Simulation summary

r2SCAN and PBEsol+U gives YCu₇O₁₂ in Im3̄ an electronic permittivity of 40.1, an ionic permittivity of 7.62, a refractive index of 6.33, a birefringence of 0.000, a reflectance below the gap of 0.529 and an electronic polarisability of 41.8 Å³ per formula unit.
r2SCAN gives Zr₅Sb₄ in P6₃/mcm a rms displacement at 298 K (Zr, c) of 0.078 Å, a rms displacement at 298 K (Zr, perpendicular to c) of 0.082 Å, a rms displacement at 298 K (Sb, c) of 0.075 Å and a rms displacement at 298 K (Sb, perpendicular to c) of 0.074 Å.